1. amorphous Ga-Zn-O with Ga:Zn = 1:5, Zn atom (bonded to 4 O; 3.84 Å from the defect) (the lower in coupling of 2 such) at an O vacancy holding one H (charge -1; as H on metal; the missing O was bonded to 1 Ga and 2 Zn; nearest metals Ga at 1.5 Å, Zn at 1.5 Å, Zn at 1.9 Å, Zn at 3.1 Å and Zn at 3.2 Å): HSE06 on r²SCAN geometries (remark: such values missed their lab check; a learned potential made the glass; it may ionize in a larger cell; metals trap two of the electrons, and in HSE06 such forms are almost never as stable as charge +1; the sign means little, as η is near 1) C_Q(⁶⁷Zn) 21.7 MHz